Q: What does ensemble Monte Carlo (on r2SCAN's valleys corrected by HSE06) give for AgCdGaTe3 (space group C2221) (bands: hse06, direction: fastest, kelvin: 300, field: 20, length: 50)?
A: The maximum drift velocity of electrons is 1.44 10⁷ cm/s, the field at which electrons reach 90% of their maximum velocity is 6.4 kV/cm, the field at the electrons' peak velocity is 8.4 kV/cm, the fall of the electrons' velocity between the field of its maximum and twice that field is 35 %, the drift velocity of electrons at 20 kV/cm is 0.802 10⁷ cm/s and the mean energy of electrons at 20 kV/cm is 0.487 eV.

Q: What does DFT (r2SCAN) give for LaCu (space group Pnma)?
A: The formation energy is -0.2 eV per atom.

Task: estimate the DFT (r2SCAN) result for GdAlO3 perovskite (space group Pnma) (remark: without scattering by spins).
Answer: lattice thermal conductivity along a at 300 K by the Boltzmann equation in r2SCAN 8.60 W/(m K), lattice thermal conductivity along b at 300 K by the Boltzmann equation in r2SCAN 10.01 W/(m K), lattice thermal conductivity along c at 300 K by the Boltzmann equation in r2SCAN 11.13 W/(m K), mean lattice thermal conductivity with one isotope of each element at 300 K by the Boltzmann equation in r2SCAN 9.99 W/(m K) and lattice thermal conductivity in its best direction at 300 K by the Boltzmann equation in r2SCAN 11.13 W/(m K)

Measurements on YScO3 (amorphous) find a band gap of 6.0 eV (film).
Q: What does hybrid DFT (HSE06) give for YScO3 (space group Ibca)?
A: The calculated band gap is 5.6 eV.

Q: What does Boltzmann equation in r2SCAN+rVV10 give for Al2Si2O7 (space group C2/c)?
A: The share of the lattice thermal conductivity that is tunnelling between modes at 300 K by the Boltzmann equation in r2SCAN is 2.51 %, the ratio of the best direction's lattice thermal conductivity to the worst's at 300 K by the Boltzmann equation in r2SCAN is 1.17, the lattice thermal conductivity in its worst direction at 300 K by the Boltzmann equation in r2SCAN is 20.61 W/(m K), the mean width of the phonons, as a share of their frequency, at 300 K by the Boltzmann equation in r2SCAN is 0.74 %, the mean lattice thermal conductivity at 300 K by the Boltzmann equation in r2SCAN is 21.79 W/(m K) and the mean lattice thermal conductivity in r2SCAN with dispersion forces at 300 K in grains of 20 nm is 6.15 W/(m K).

Task: estimate the DFT (PBEsol) result for LaPd5 (space group P6/mmm) (wavelength: 633, thickness: 10).
Answer: yellowness b* 1, chroma C* 1, share of sunlight that a flat surface absorbs 38 %, transmittance of daylight through a film 10 nm thick 20 %, width of the hyperbolic range of photon energy 0.00 eV and contrast of the reflectance between polarisations at 633 nm 9 points

Task: estimate the DFT (r2SCAN) result for Nb3Mo3Al2 (space group R32).
Answer: formation energy -0.3 eV per atom

Q: What does DFT (r2SCAN) give for Ti3Sn (space group Cmcm)?
A: The mean absorption of a small sphere in water from 400 to 700 nm is 14.5 μm² per μm³.

Task: estimate the hybrid DFT (HSE06) result for Ge2Te3 (space group Cc).
Answer: calculated band gap 0.2 eV

Task: estimate the hybrid DFT (HSE06) result for CaAg2SnS4 (space group I-42m).
Answer: calculated least direct gap 2.10 eV

Q: What does PBE0 give for Ti3SnO8 (space group Cmmm)?
A: The net magnetic moment is 0.0 μB per atom.

Q: What does DFT (r2SCAN) give for BaSr2Ag4 (space group Immm)?
A: The product of λ and the phonons' mean square energy in r2SCAN, with any correction for spin-orbit coupling is 19 meV² and the logarithmic mean energy of the phonons that couple in r2SCAN, with any correction for spin-orbit coupling is 7.9 meV.

Task: estimate the DFT (PBEsol) result for ScTaRu2 (space group Fm-3m).
Answer: volume 16 Å³ per atom

Task: estimate the r2SCAN+rVV10 result for Ti2AlSi3 (space group Amm2).
Answer: shear modulus 110 GPa and Young's modulus 260 GPa

Q: What does DFT (r2SCAN) give for Ti5P3 (space group Pnma)?
A: The formation energy is -1.2 eV per atom.

Task: estimate the Boltzmann equation in the hybrid HSE06 result for LaCuOTe (space group P4/nmm) (temperature: 300).
Answer: mean lattice thermal conductivity at 300 K by the Boltzmann equation in HSE06 1.50 W/(m K), mean width of the phonons, as a share of their frequency, at 300 K by the Boltzmann equation in HSE06 6.45 % and share of the lattice thermal conductivity that is tunnelling between modes at 300 K by the Boltzmann equation in HSE06 8.80 %